Computed values

compound  space group  system  theory  N(E) within ~0.2 eV of E$_F$ [states/eV per atom]
W$_4$NbSc  F-43m  fixed ScZrW$_4$ cell  mBEEF  0.392